PBEsol predicts that Cd4HgS2Se3 (R3m, rhombohedral) (remark: without LO-TO splitting) has an ω_max(Γ) of 282 cm^-1. PBEsol gives WMnNi2 (I4/mmm, tetragonal) (remark: without LO-TO splitting) an ω_max(Γ) of 263 cm^-1. PBEsol gives AuCu4 (Immm, orthorhombic) (remark: without LO-TO splitting) an ω_max(Γ) of 233 cm^-1. PET-OMat-S (machine-learned potential) predicts that Y2ScIn3Se6 (C2/m) (remark: without LO-TO splitting) has an ω_max(Γ) of 214 cm^-1.